Computed values

## AlYGe₂O₇ (space group C2)
LDA results
calculated largest eigenvalue gap in the neighborhood of the Fermi level: 3.667 eV
calculated energy separation between the highest filled and lowest empty states: 3.667 eV

## silver permanganate (space group P2₁/c), (010) surface, 12.5 Å film
HSE06 results
surface energy per unit area: 0.1 J m-2

## HgCd₃S₂SeTe (space group Amm2)
r2SCAN0 results
remark: doubtful: it includes the strain energy of another functional's geometry
mixing enthalpy with respect to Amm2 Cd₄S₂SeTe and Amm2 Hg₄S₂SeTe: 10.39 meV per atom

## Sn₄TiS₅Se₅ (space group Cm), two-dimensional crystal, 1 layer
r2SCAN+rVV10 results
calculated energy gap: 0.5 eV